Calculated properties

dissociative attachment process e + CHFBr$_2$ → F⁻ + CHBr$_2$ in the gas phase / PBE0-D3(BJ)//ωB97X-D3(BJ) (remark: not checked against measurements) / reaction threshold energy from thermochemistry at 0 K 1.25 eV
CH$_2$(ads) → CH(ads) + H(ads) on the Ir(211) surface / RPBE//rev-vdW-DF2 (remark: not checked against measurements) / energy of reaction with all species adsorbed separately -0.27 eV
bare C54-TiSi$_2$(001) slab, reaction HfCp2Me2 → C12H15Hf* + H* (by C-H scission; HfCp2Me2 = bis(cyclopentadienyl)dimethylhafnium), 1.57 nm² cell / optB88-vdW//r²SCAN+rVV10 (remark: not checked against measurements; its electronic state is in doubt; other bonds change too; the slab has a lower form) / ΔE, separated reactants → adsorbed products -0.87 eV
hydrogen-covered Si$_{0.75}$Ge$_{0.25}$ (001) surface with 2×1 periodicity, apart from the reaction site, with in-plane lattice constrained to silicon (ε = −1.0%), reaction Ge2H6(g) → GeH3* + GeH3* (dissociative adsorption) at the two atoms of one dimer (bare Ge and bare Ge), 2.36 nm² cell / r²SCAN+rVV10 (remark: one random arrangement of the alloy) / zero-point vibrational contribution to the activation energy out of the adsorbed precursor state -0.08 eV / ΔZPE of the transition state relative to the separated reactants -0.06 eV / ΔE$_{ZPE}$ of adsorption, prior to reaction 0.01 eV
gas-phase reaction Al(hfac)Cl2 → Al(hfac)Cl + Cl, hfac: hexafluoroacetylacetonate / RPBE//PBE0-D3(BJ) (remark: not checked against measurements) / heat of reaction, ΔH, at 298 K 413.7 kJ/mol
Ge dangling bond with two Ge back bonds and one O back bond near the Ge(001)/Al$_2$O$_3$ interface after F addition, 0.2 Å into the Ge from interface 2, the lower (001) face of Ge against Al2O3 / hybrid DFT (HSE06) (remark: one site in one model; the site was built around H, so may be tight; a lower structure may be missing; not checked against measurements) / energy required to remove the F atom to a free neutral atom at fixed defect charge 0 4.12 eV / binding energy relative to an isolated F atom with the Fermi level at the Ge valence band maximum (positive = bound) 3.76 eV / binding energy relative to an isolated F atom with the Fermi level at Ge midgap (positive = bound) 3.94 eV / binding energy referenced to a single F atom in vacuum (n-type limit with E$_F$ at the Ge CBM, positive for exothermic binding) 3.60 eV
methylated amorphous SiO2 (a model of SiOCH), with 2.8 Si-CH3 and 1.4 OH per nm², bis(ethylcyclopentadienyl)ruthenium adsorbed on a full inhibitor layer of tris(dimethylamino)(methyl)silane (bound by SiMe(NMe2)3 + H* → SiC5H15N2* + C2H7N; 0.7 per nm²), 1.45 nm² cell / r²SCAN+rVV10 (remark: not checked against measurements; one patch of a glass that a learned potential made; the slab may have a lower form) / adsorption energy for molecular (undissociated) adsorption, negative if favorable -0.71 eV
ZrO2 (Pca21), K on Zr's site / DFT (r2SCAN) / unpaired-electron count n$_{unp}$ at a net charge of +3 0.0 / unpaired-electron count n$_{unp}$ at a net charge of +1 0.0 / unpaired-electron count n$_{unp}$ at a net charge of 0 1 / unpaired-electron count n$_{unp}$ at a net charge of -1 0.0 / unpaired-electron count n$_{unp}$ at a net charge of -2 1 / unpaired-electron count n$_{unp}$ at a net charge of -3 0.0
Ti-site Ru in amorphous Ti$_{38}$B$_{25}$N$_{37}$, mean over sites / PBEsol on r²SCAN geometries (remark: not checked against measurements; a learned potential made the glass) / substitutional energy with respect to bulk ruthenium and bulk titanium 2.71 eV
an O vacancy with added F near the interface of SiO2 on the polar faces of GaN, 0.7 Å into the amorphous SiO2 from interface 1, the Ga face, (0001), of GaN against SiO2 / HISS (remark: one site in one model; shallow levels aren't counted) / lowest-energy charge state with the Fermi level at the GaN valence band edge 1 e / stable charge state at the CBM of GaN 0.00 e
polar orthorhombic (Pca21) HfO2 with Ba on 3.12% of the cation sites and Nb on 6.25% of the cation sites, stress-free, one quasi-random Hf29Nb2BaO64 cell / DFT (LDA) (remark: not checked against measurements) / direction-averaged optical permittivity 5.30
O interstitial defect in amorphous InGaZnO$_4$, cooling rate = 270 K/ps, at a site where it rests at charge 0 as a peroxide ion, with O bonded to Ga at 1.95 Å, Zn at 2.02 Å, and O bonded to Zn at 1.95 Å, In at 2.15 Å, Fermi level at the conduction band minimum, against ½O2 / HSE06 (relaxed in HSE06) (remark: a learned potential made the glass; not checked against measurements, and a related check on crystals missed; one site in one model) / defect formation energy E^f[X^q] for q = 0 0.65 eV / defect formation energy E^f[X^q] for q = -1 0.02 eV / defect formation energy E^f[X^q] for q = -2 -1.38 eV
additional Cd atom in organosilicate glass (SiCOH) with a 25% fraction of CH$_2$ bridging groups, charge +1, mean over cells' lowest sites / DFT (r2SCAN) (remark: this method missed its lab check; the glass is a bond-switching model) / shortest Cd–X distance (X = any atom) 2.47 Å
non-crystalline TiO$_2$, reaction Ti-O + H2O → Ti-OH + H-O of one molecule with one Ti-O bond, lowest found in a search over such bonds / rev-vdW-DF2 on r²SCAN+rVV10 geometries (remark: the same calculation in r2SCAN+rVV10 missed its lab check on reaction energies; a learned potential made the glass; the search is unsure in glasses with a metal; the attacked bond doesn't fully break) / energy of the product minus that of the free molecule plus the empty glass -0.65 eV
Ge-substituted Hf$_{0.5}$Zr$_{0.5}$O$_2$ with the tetragonal P42/nmc structure and an Ge cation fraction of 6.25%, clamped to the polar phase's (001) plane at -1% biaxial strain, in its own lowest orientation, one quasi-random Hf15Zr15Ge2O64 cell / r²SCAN+rVV10 (remark: not checked against measurements) / smallest of the three pseudocubic lattice parameters 4.968 Å / length of the middle pseudocubic axis 5.082 Å / longest pseudocubic axis 5.225 Å
alpha-Si$_3$N$_4$ (P31c, No. 159), $\mathrm{Hf_{Si}}$, on the 6c site with 4 N neighbours at a mean 1.74 Å, with the pure elements as reservoirs / hybrid DFT (HSE06) (remark: a hybrid suits this metal reservoir poorly; not checked against measurements) / formation energy with the Fermi level at midgap 0.37 eV / defect charge state q (E$_F$ at midgap) 0.00 e / ΔE$_f$(q = 0) with the Fermi energy at the VBM 0.37 eV / ΔE$_f$(q = -1) with the Fermi energy at the VBM 5.60 eV / ΔE$_f$(q = -2) with the Fermi energy at the VBM 11.08 eV / ΔE$_f$(q = -3) with the Fermi energy at the VBM 16.65 eV
reaction NiCp(NO)(g) + SiH2Cl2(g) → NiSi(s) + 2/3 CpH(g) + 1/3 C2H2(g) + CO(g) + 1/6 H2(g) + 1/2 N2(g) + 2 HCl(g) / RPBE//rev-vdW-DF2 (remark: this method missed its lab check, putting depositions too far uphill) / ΔE$_{elec}$ of reaction 0.26 eV / reaction free energy ΔG(T = 200 °C, p$_i$ = 1 bar for each gas) -1.72 eV / reaction free energy ΔG(T = 300 °C, p$_i$ = 1 bar for each gas) -2.09 eV / reaction free energy ΔG(T = 400 °C, p$_i$ = 1 bar for each gas) -2.47 eV
gaseous BCl2(OSiH3), name: dichloro(siloxy)borane / ωB97X-D3(BJ) / zero-point vibrational energy (ZPVE) 1.019 eV / lowest normal-mode frequency (harmonic) 88 cm^-1 / maximum harmonic wavenumber ν̃_max 2294 cm^-1
one iron atom on free-standing monolayer 1H-WS$_2$ with a vacancy of one tungsten and three of its sulfur neighbours (cut from the upper face) / r²SCAN+rVV10 (remark: not checked against measurements; the atom falls into the opening, which then holds it; a hop in from further out wasn't calculated; leaving the opening costs more) / penetration barrier from above, relative to the landing site 0.00 eV / activation energy for passing through the sheet from below, starting from the landing site 0.00 eV
non-crystalline Si$_2$N$_2$O, reaction Si-O + HCl → Si-Cl + H-O of one molecule with one Si-O bond, at one 1.63 Å bond picked for a low transition state, with the attacked Si bonded to 3 O and 1 N, and the leaving O to 2 Si at an angle of 122° to the bond, before the molecule comes / r²SCAN+rVV10 (remark: a learned potential made the glass) / partial charge of the attacked silicon from Bader analysis 3.19 e / net atomic charge of the leaving O from Bader analysis -1.63 e
post-reaction complex for the gas-phase ligand metathesis In(CH$_3$)$_3$ + BCl$_3$ → In(CH$_3$)$_2$Cl + BCl$_2$CH$_3$, singlet / ωB97X-D3(BJ) / S − S(separated reactants) at 298 K and 1 bar -180.8 J/(mol K) / In–Cl bond length (additional bond between the reactants) 2.58 Å / In-Cl Mayer bond order (extra bond between the reactants) 0.43 / total Hirshfeld charge of the reactant 1 fragment 0.22 e
H interstitial near the amorphous HfO$_2$/amorphous InGa$_3$Zn$_2$O$_8$ interface, 4.9 Å into the amorphous InGa3Zn2O8 from interface 1, bonded to 1 O at charge +1, bonded to 1 Ga + 1 Zn at charge -1 / TASK (remark: one site in one model; shallow levels aren't counted; its depth differs with its charge) / lowest-formation-energy charge state across the whole amorphous InGa$_3$Zn$_2$O$_8$ band gap 1 e
HCN adsorbed on Rh(211) / RPBE//rev-vdW-DF2 (remark: the same calculation in rev-vdW-DF2 missed its lab check on binding energies) / harmonic free energy of adsorption at 10 Pa and 200 °C -0.05 eV / harmonic free energy of adsorption at 10 Pa and 300 °C 0.21 eV / harmonic free energy of adsorption at 10 Pa and 400 °C 0.47 eV
cubic SrTiO$_3$, $\mathrm{Cu_{i}}$ / DFT (r2SCAN) / Cu–O nearest-neighbour bond length for charge +3 1.82 Å / Cu–O nearest-neighbour bond length for charge +2 1.91 Å / Cu–O nearest-neighbour bond length for charge +1 1.88 Å